DFT results

- HfYGe (P4/nmm): vdW-DF-cx mean density of states in a window of roughly ±0.2 eV centred on E_F 0.803 states/eV per atom